DFT results

LiNiH3 (Pm-3m) by r2SCAN meta-GGA -> maximum zone-center phonon frequency without the nonanalytic correction 1741 cm-1, min. optical phonon freq. 220 cm-1, frequency of H vibrating in phase with its periodic images 1157 cm-1
Li₂TaP₂ (#164) by r2SCAN meta-GGA -> maximum zone-center phonon frequency without the nonanalytic correction 463 cm-1, min. optical phonon freq. 186 cm-1, root-mean-square vibrational frequency 315 cm-1